Calculated properties

Compound  Case  Theory  Remark  Dissociation energy D_0 [eV]
the gas-phase dissociation ReI⁻ → Re + I⁻  -  ωB97M-V//ωB97X-D3(BJ)  not checked against measurements  0.90
the gas-phase dissociation MgEt(OH)⁺ → MgEt⁺ + OH  -  ωB97M-V//ωB97X-D3(BJ)  not checked against measurements  2.81
unimolecular decomposition PtBr2(CO)2⁻ → Br + PtBr(CO)2⁻ in vacuum  -  ωB97M-V//ωB97X-D3(BJ)  not checked against measurements  1.70
gas-phase dissociation Ga(tBu)3⁻ → Ga(tBu)2⁻ + tBu  -  ωB97M-V//ωB97X-D3(BJ)  not checked against measurements  1.65
Co(CO)2(OH2)⁺ formation via neutral loss of NO from Co(CO)2(NO)(OH2)⁺ in the gas phase  -  ωB97M-V//ωB97X-D3(BJ)  not checked against measurements; spin-contaminated  0.81
reaction C(OH)2⁺(g) → C(OH)(g) + OH⁺(g)  -  ωB97M-V//ωB97X-D3(BJ)  not checked against measurements  8.64
gas-phase dissociation Rh(MeCp)⁺ → Rh⁺ + MeCp  -  ωB97M-V//ωB97X-D3(BJ)  not checked against measurements; unsure, as CCSD(T) disagrees; an atom's spin-orbit lowering may be too small  4.00
reaction ZrI2⁺(g) → ZrI(g) + I⁺(g)  -  ωB97M-V//ωB97X-D3(BJ)  not checked against measurements; includes a large, rough spin-orbit shift; a ground state's spin is unsure  7.05
reaction RhF(CO)3⁺(g) → RhF(CO)2(g) + CO⁺(g)  -  ωB97M-V//ωB97X-D3(BJ)  not checked against measurements  6.50
gas-phase dissociation GeH2(NCMe)⁺ → GeH(NCMe)⁺ + H  NCMe: acetonitrile  ωB97M-V//ωB97X-D3(BJ)  not checked against measurements  1.84
gas-phase dissociation YCl3(C2H4)⁺ (in loosely held pieces) → YCl3⁺ + C2H4  -  ωB97M-V//ωB97X-D3(BJ)  not checked against measurements; DFT may falsely share the charge between the ion's pieces  1.40
the gas-phase dissociation In(allyl)3⁻ → In(allyl)2 + allyl⁻  -  ωB97M-V//ωB97X-D3(BJ)  not checked against measurements  2.42
gas-phase fragmentation of the W(O)H2⁻ anion to H⁻ and neutral W(O)H  -  ωB97M-V//ωB97X-D3(BJ)  not checked against measurements; a ground state's spin is unsure  3.91
gas-phase dissociation W(SiMe3)F5⁻ → W(SiMe3)F4 + F⁻  -  ωB97M-V//ωB97X-D3(BJ)  not checked against measurements  3.63
reaction ZrF(OH)2⁺(g) → Zr(OH)2(g) + F⁺(g)  -  ωB97M-V//ωB97X-D3(BJ)  not checked against measurements; a ground state's spin is unsure  17.64
the gas-phase dissociation HfCl(OMe)3⁻ → Hf(OMe)3 + Cl⁻  -  ωB97M-V//ωB97X-D3(BJ)  not checked against measurements; the ion is at best metastable; a dipole-bound anion wouldn't show in this basis  1.58